First-principles data

Within r2SCAN meta-GGA, Re2 S1 Te3 (space group P-3m1) is found to have a density of states within about 0.4 eV of the Fermi level of 0.821 states/eV per atom. Within DFT (PBEsol), InFe3O6 (space group R3) (-1.5% biaxial strain in the (0001) plane) is found to have a magnetic moment of 0.5 μB per atom.